First-principles data

r2SCAN meta-GGA gives a neutral Cu vacancy in FeB-type YCu in Pnma (32-atom cell, Cu-rich) an energy of formation of 1.02 eV.
HSE06 hybrid DFT gives the (101) surface of La6Sn3O2 in I4/mmm (14.3 Å film) an electronic density of states near the Fermi level (within about 0.2 eV) of 0.523 states/eV per atom.